With HSE06-D3(BJ)//r2SCAN+rVV10, we obtain for the reaction SiHCl2* → SiHCl* + Cl* (decomposition of an adsorbed fragment; the group's Cl moves to a surface Si atom that is three or more bonds from its site, and its Si atom bonds to a surface Si atom that is two bonds from its site) at the two atoms of one dimer (Si-SiHCl2 and Si-H) on otherwise bare Si(001)-(2×1) (surface supercell of 2.36 nm²) (remark: not checked against measurements; a state with two lone dangling bonds may have a lower, spin-polarized form) a Δ$_r$E of -0.59 eV.